Computed values

MgZn₇Se₈ (F4̄3m), Mg-site Y (Y_Mg), atomically ordered alloy by DD-RSH-CAM → nearest-neighbour Y–Se distance, charge state +1 2.67 Å, Y displacement from the ideal lattice site, charge state +1 0.04 Å